crystal & space group & case & method & result \\
\hline
CsBa$_2$Cr$_2$F$_{11}$ (cesium barium chromium fluoride) & I4/mmm & (001) surface, top layer half a plane of CsF, then Cr & r2SCAN+U & energy of occupied surface states above the valence band maximum 0.76 eV; unoccupied surface-state position below the conduction band edge 1.50 eV; average surface stress (f$_{xx}$ + f$_{yy}$)/2 (positive in tension) -0.2 N/m \\
yttrium trifluoride(0001) & P$\bar{3}$c1 & top layer 3 F, then F & r2SCAN meta-GGA & energy of occupied surface states above the valence band maximum 0.22 eV; average surface stress (f$_{xx}$ + f$_{yy}$)/2 (positive in tension) 2.2 N/m \\